## gas-phase reaction Al(N(CH3)2)I2 → AlHI2 + CH3NCH2
transition-state theory on ωB97M(2)//PBE0-D3(BJ) with Lindemann falloff results
remark: the same calculation in ωB97M-V missed its lab check on main-group rates; the saddle lies below the separated products
log10 k (s⁻¹) at 300 °C in 100 Pa N2: -2.1